DFT results

Ca3RhC4 (space group C2/m, #12) was studied in r2SCAN meta-GGA, where its a* − b* equals -0.5.